| Compound | System | Method | Remark | Transition level above valence band of amorphous InGaZnO4 (-1/-2) [eV] |
|---|---|---|---|---|
| Zn on Si's site near the interface of amorphous SiO2 on amorphous InGaZnO4 | 5.7 Å into the amorphous SiO2 from interface 2, at a site bonded to 4 O | TASK | one site in one model; a metastable level in HSE06; includes a wider rearrangement of the stack; the same calculation in HSE06 missed its lab check | 0.86 |